crystal, symmetry, functional, remark, mixing energy relative to Ti and Al in the P63/mmc structure [meV/atom]
Ti5Al, P-62m, GGA-PBEsol, doubtful: it includes the strain energy of another functional's geometry, -162.5